Computed values

We ran r2SCAN meta-GGA on Zr<sub>3</sub>Rh<sub>2</sub>Ir (space group Cmmm) and found that its electronic density of states at the Fermi level N(E<sub>F</sub>) is 0.89 per eV per atom.

When La2Ir3PdAl4 (space group P-4m2) is calculated with r2SCAN meta-GGA, the electronic density of states at the Fermi level N(E<sub>F</sub>) is 0.61 per eV per atom.

When Ni<sub>2</sub>ZnIn<sub>2</sub> (space group P-3m1) is calculated with r2SCAN meta-GGA, the electronic density of states at the Fermi level N(E<sub>F</sub>) is 0.38 per eV per atom.

We ran r²SCAN+U on Bi5Cu2O12 (space group C2/m) and found that its electronic density of states at the Fermi level N(E<sub>F</sub>) is 0.22 per eV per atom.

We ran r2SCAN meta-GGA on BaPtPb<sub>3</sub> (space group I4mm) and found that its electronic density of states at the Fermi level N(E<sub>F</sub>) is 0.34 per eV per atom.

We ran r2SCAN meta-GGA on Y<sub>2</sub>Ni<sub>2</sub>Si (space group C2/c) and found that its electronic density of states at the Fermi level N(E<sub>F</sub>) is 0.61 per eV per atom.

When HfNbSe<sub>4</sub> (space group P2/m) is calculated with r²SCAN+rVV10, the electronic density of states at the Fermi level N(E<sub>F</sub>) is 0.39 per eV per atom.

We ran r2SCAN meta-GGA on Zr<sub>4</sub>Mo<sub>2</sub>Sn<sub>3</sub>C<sub>3</sub> (space group C2/c) and found that its electronic density of states at the Fermi level N(E<sub>F</sub>) is 0.52 per eV per atom.